When the reaction Si-H + H2 → Si-H + H2 of one molecule with one Si-H bond in amorphous SiC:H with a hydrogen content of 42 at.% (simulation cell Si₄₀C₄₄H₆₀) (attack at Si bearing 1 H and 3 C, leaving H attached to 1 Si, one 1.5 Å bond chosen as representative) is calculated with PBE0-D3(BJ) on r2SCAN+rVV10 geometries (remark: not checked against measurements; the glass is a bond-switching model), the energy of the molecule beside the bond before it reacts (relative to the free gas and the empty glass) is 0.36 eV.

When the reaction B-O + NH3 → B-NH2 + H-O of one molecule with one B-O bond in borophosphosilicate glass (BPSG) with 3 B and 2 P atoms per 14 Si atoms (Si₂₈B₆P₄O₇₅ cell) (single representative site, bond length 1.35 Å, bond angle 149° at the leaving O, nearest neighbors 3 O for the attacked B and 1 B and 1 Si for the leaving O) is calculated with rev-vdW-DF2 on r2SCAN+rVV10 geometries (remark: not checked against measurements; the glass is a bond-switching model; other bonds change too), the energy of the molecule beside the bond before it reacts (relative to the free gas and the empty glass) is -0.74 eV.

We ran r2SCAN on r2SCAN+rVV10 geometries on the reaction Si-F + H2 → Si-H + HF of one molecule with one Si-F bond in amorphous fluorinated silicon oxide (SiOF) with 7 at.% fluorine (simulation cell Si₃₆F₈O₆₈) (single 1.58 Å bond chosen as typical, d(Si–F) = 1.58 Å and d(Si–O) = 1.60, 1.61, 1.61 Å at the attacked Si, leaving F coordinated to 1 Si) (remark: not checked against measurements; the glass is a bond-switching model) and found that its energy of the molecule beside the bond before it reacts (relative to the free gas and the empty glass) is -0.02 eV.

When the reaction Si-O + HF → Si-F + H-O of one molecule with one Si-O bond in normal-density amorphous SiO₂ generated by bond switching (attack on Si bonded to 4 O, cleaving one typical 1.61 Å bond to O that bridges 2 Si at 141°) is calculated with r2SCAN on r2SCAN+rVV10 geometries (remark: not checked against measurements; the glass is a bond-switching model), the energy of the molecule beside the bond before it reacts (relative to the free gas and the empty glass) is -0.20 eV.

We ran PBE0-D3(BJ) on r2SCAN+rVV10 geometries on the reaction Si-O + H2O → Si-OH + H-O of one molecule with one Si-O bond in amorphous phosphosilicate with a 1:8 phosphorus-to-silicon atom ratio (represented by Si₃₂P₄O₇₄) (for one 1.62 Å Si–O bond chosen for its low-energy transition state, attacked Si coordinated by 4 O, leaving O by 2 Si, Si–O–Si angle 132°) (remark: not checked against measurements; the glass is a bond-switching model) and found that its energy of the molecule beside the bond before it reacts (relative to the free gas and the empty glass) is -0.56 eV.

When the reaction Si-OH + HCl → Si-Cl + H2O of one molecule with one Si-OH bond in amorphous SiO₂ with one OH group per six Si atoms (Si₃₆O₇₅H₆ model) (for cleavage of one 1.62 Å bond chosen for its low final-state energy, with attack on Si bound to 4 O and the leaving-group O joining 1 H and 1 Si at 124°) is calculated with PBE0-D3(BJ) on r2SCAN+rVV10 geometries (remark: not checked against measurements; the glass is a bond-switching model), the energy of the molecule beside the bond before it reacts (relative to the free gas and the empty glass) is -0.23 eV.

When the reaction Al-O + H2S → Al-SH + H-O of one molecule with one Al-O bond in Al₂O₃ in non-crystalline form (for cleavage of one 1.77 Å bond selected for a low transition-state energy, where the attacked Al has 4 O neighbors and the departing O has 3 Al neighbors, with angles of 91° and 138° to the bond at that O) is calculated with r2SCAN on r2SCAN+rVV10 geometries (remark: not checked against measurements; a learned potential made the glass; the search is unsure in glasses with a metal), the energy of the molecule beside the bond before it reacts (relative to the free gas and the empty glass) is 0.90 eV.

When the reaction In-O + H2O → In-OH + H-O of one molecule with one In-O bond in amorphous InGaZnO4 (at one 2.19 Å bond picked as typical, with the attacked In bonded to 6 O, and the leaving O to 4 In at angles of 108°, 112° and 139° to the bond) is calculated with rev-vdW-DF2 on r2SCAN+rVV10 geometries (remark: not checked against measurements; a learned potential made the glass; other bonds change too; the search is unsure in glasses with a metal), the energy of the molecule beside the bond before it reacts (relative to the free gas and the empty glass) is 0.48 eV.

When the reaction Si-N + NH3 → Si-NH2 + H-N of one molecule with one Si-N bond in hydrogenated amorphous silicon carbon nitride (SiCN:H) with 39 at.% H (model composition Si₃₆N₂₂C₂₈H₅₄) (for a single 1.77 Å bond selected for its low transition-state energy, attacked Si coordinated by 3 N and 1 C, leaving N by 3 Si at 118° and 122° to that bond) is calculated with r2SCAN on r2SCAN+rVV10 geometries (remark: not checked against measurements; the glass is a bond-switching model), the energy of the molecule beside the bond before it reacts (relative to the free gas and the empty glass) is -0.21 eV.

We ran r2SCAN on r2SCAN+rVV10 geometries on the reaction Si-O + H2O → Si-OH + H-O of one molecule with one Si-O bond in amorphous Si₄₀O₇₀ cell representing SiOₓ at x = 1.75 (attack on Si bonded to 4 O, cleaving one typical 1.63 Å bond to O that bridges 2 Si at 139°) (remark: not checked against measurements; the glass is a bond-switching model) and found that its energy of the molecule beside the bond before it reacts (relative to the free gas and the empty glass) is -0.42 eV.

When the reaction Si-O + HBr → Si-Br + H-O of one molecule with one Si-O bond in organosilicate glass (SiCOH) with 25% of its bridges as Si-CH₂-Si (Si₃₂C₁₆O₄₈H₃₂ model) (attack on Si bonded to 4 O, cleaving one typical 1.62 Å bond to O that bridges 2 Si at 136°) is calculated with r2SCAN+rVV10 (remark: not checked against measurements; the glass is a bond-switching model), the energy of the molecule beside the bond before it reacts (relative to the free gas and the empty glass) is 0.33 eV.

When the reaction Si-O + HBr → Si-Br + H-O of one molecule with one Si-O bond in organosilicate glass (SiCOH) with two methyl groups to three Si (modelled as Si27C18O45H54) (at one 1.62 Å bond picked as typical, with the attacked Si bonded to 3 O and 1 C, and the leaving O to 2 Si at an angle of 150° to the bond) is calculated with PBE0-D3(BJ) on r2SCAN+rVV10 geometries (remark: not checked against measurements; the glass is a bond-switching model), the energy of the molecule beside the bond before it reacts (relative to the free gas and the empty glass) is -0.26 eV.

We ran r2SCAN+rVV10 on the reaction Si-C + H2 → Si-H + H-C of one molecule with one Si-C bond in amorphous SiOCN with 11% H (modelled as Si40O40N18C10H14) (at one 1.99 Å bond picked for a low transition state, with the attacked Si bonded to 2 O, 1 N and 1 C, and the leaving C to 4 Si at angles of 101°, 109° and 119° to the bond) (remark: not checked against measurements; the glass is a bond-switching model) and found that its energy of the molecule beside the bond before it reacts (relative to the free gas and the empty glass) is -0.14 eV.

When the reaction Si-O + NH3 → Si-NH2 + H-O of one molecule with one Si-O bond in MgSiO₃ in non-crystalline form (one typical scissile bond of 1.61 Å, first coordination shell of the attacked Si: 4 O, of the leaving O: 1 Si, 3 Mg at 82°, 99° and 113° from the bond) is calculated with r2SCAN+rVV10 (remark: not checked against measurements; a learned potential made the glass; other bonds change too; the search is unsure in glasses with a metal), the energy of the molecule beside the bond before it reacts (relative to the free gas and the empty glass) is 0.81 eV.

We ran r2SCAN+rVV10 on the reaction Si-H + HF → Si-F + H2 of one molecule with one Si-H bond in a-SiN:H with 20 at.% H (Si₄₄N₆₂H₂₆ model) (single 1.47 Å bond chosen as typical, d(Si–H) = 1.47 Å and d(Si–N) = 1.74, 1.75, 1.77 Å at the attacked Si, leaving H coordinated to 1 Si) (remark: not checked against measurements; the glass is a bond-switching model) and found that its energy of the molecule beside the bond before it reacts (relative to the free gas and the empty glass) is -0.79 eV.

When the reaction Si-O + HF → Si-F + H-O of one molecule with one Si-O bond in Si₃₀B₈O₇₂ model of borosilicate glass with four B for every 15 Si (for cleavage of one 1.63 Å bond chosen for its low final-state energy, with attack on Si bound to 4 O and the leaving-group O joining 1 B and 1 Si at 137°) is calculated with rev-vdW-DF2 on r2SCAN+rVV10 geometries (remark: not checked against measurements; the glass is a bond-switching model), the energy of the molecule beside the bond before it reacts (relative to the free gas and the empty glass) is -0.19 eV.

We ran rev-vdW-DF2 on r2SCAN+rVV10 geometries on the reaction B-N + NH3 → B-NH2 + H-N of one molecule with one B-N bond in threefold-coordinated (sp²) amorphous BN (for cleavage of one 1.48 Å bond selected for a low transition-state energy, where the attacked B has 3 N neighbors and the departing N has 3 B neighbors, with angles of 102° and 143° to the bond at that N) (remark: not checked against measurements; the glass is a bond-switching model) and found that its energy of the molecule beside the bond before it reacts (relative to the free gas and the empty glass) is -1.38 eV.

We ran r2SCAN+rVV10 on the reaction Zr-O + NH3 → Zr-NH2 + H-O of one molecule with one Zr-O bond in amorphous ZrO2 (at one 2.02 Å bond picked as typical, with the attacked Zr bonded to 7 O, and the leaving O to 3 Zr at angles of 107° and 145° to the bond) (remark: not checked against measurements; a learned potential made the glass; other bonds change too; the search is unsure in glasses with a metal) and found that its energy of the molecule beside the bond before it reacts (relative to the free gas and the empty glass) is 1.87 eV.

When the reaction Si-N + H2O → Si-OH + H-N of one molecule with one Si-N bond in Si-rich a-SiN:H with 13 at.% H (Si₅₂N₅₆H₁₆ model) (at one 1.81 Å bond picked for a low product, with the attacked Si bonded to 1 H, 2 N and 1 Si, and the leaving N to 3 Si at angles of 107° and 133° to the bond) is calculated with r2SCAN on r2SCAN+rVV10 geometries (remark: not checked against measurements; the glass is a bond-switching model; includes a lasting rearrangement of the glass), the energy of the molecule beside the bond before it reacts (relative to the free gas and the empty glass) is -0.20 eV.

When the reaction Si-N + NH3 → Si-NH2 + H-N of one molecule with one Si-N bond in Si₂N₂O in non-crystalline form (a single 1.69 Å bond taken as typical, Si under attack has 1 Si–O and 3 Si–N bonds, leaving N bridges 3 Si with angles of 90° and 156° to the attacked bond) is calculated with r2SCAN+rVV10 (remark: not checked against measurements; a learned potential made the glass), the energy of the molecule beside the bond before it reacts (relative to the free gas and the empty glass) is 0.92 eV.

We ran rev-vdW-DF2 on r2SCAN+rVV10 geometries on the reaction Si-O + HBr → Si-Br + H-O of one molecule with one Si-O bond in organosilicate glass (SiCOH) with CH3/Si = 1 (Si₂₂C₂₂O₃₃H₆₆ model) (for one representative 1.63 Å Si–O bond, attacked Si coordinated by 3 O and 1 C, leaving O by 2 Si, Si–O–Si angle 133°) (remark: not checked against measurements; the glass is a bond-switching model) and found that its energy of the molecule beside the bond before it reacts (relative to the free gas and the empty glass) is 0.07 eV.

When the reaction Si-C + H2O → Si-OH + H-C of one molecule with one Si-C bond in SiCO glass without hydrogen (carbon content 9 at.%, represented by Si₄₂C₁₀O₆₄) (for a single site chosen for its low-energy transition state, bond length 1.94 Å, the Si under attack bound to 3 O and 1 C and the departing C to 4 Si, Si–C–Si angles to the bond 106°, 110° and 114°) is calculated with r2SCAN on r2SCAN+rVV10 geometries (remark: not checked against measurements; the glass is a bond-switching model), the energy of the molecule beside the bond before it reacts (relative to the free gas and the empty glass) is -0.40 eV.

We ran r2SCAN on r2SCAN+rVV10 geometries on the reaction Si-C + H2 → Si-H + H-C of one molecule with one Si-C bond in amorphous SiBCN with 8% H (modelled as Si28B24N54C8H10) (at one 1.9 Å bond picked as typical, with the attacked Si bonded to 2 N and 2 C, and the leaving C to 2 B and 2 Si at angles of 95°, 115° and 130° to the bond) (remark: not checked against measurements; the glass is a bond-switching model; this glass's gap and easiest reactions may be those of defects) and found that its energy of the molecule beside the bond before it reacts (relative to the free gas and the empty glass) is 2.21 eV.

We ran r2SCAN+rVV10 on the reaction Hf-O + NH3 → Hf-NH2 + H-O of one molecule with one Hf-O bond in HfSiO₄ in non-crystalline form (for one 2.11 Å bond chosen as representative, with 6 O around the Hf under attack and 1 Si plus 2 Hf around the leaving O, at 92° and 135° to the bond) (remark: not checked against measurements; a learned potential made the glass; the search is unsure in glasses with a metal) and found that its energy of the molecule beside the bond before it reacts (relative to the free gas and the empty glass) is -0.42 eV.